Within TASK on r2SCAN geometries, Hf-doped GaAs (F-43m, 3.4×10²⁰ cm⁻³, 1.56% of Ga sites substituted) (neutral dopants arranged periodically, fixed undoped r2SCAN cell, without spin-orbit interaction) (remark: not checked against measurements) is found to have a mean energy of the minority-spin Hf d level in the conduction band relative to the VBM of 2.48 eV, a minority-spin Hf d conduction-band level bottom above the VBM of 2.27 eV, a minority-spin Hf d CB-resonance top, E − E_VBM of 2.64 eV, an occupation of the minority-spin Hf d state in the CB of 0.0 % and a percentage of the minority-spin Hf d level in the conduction band residing on the Hf atom of 38 %.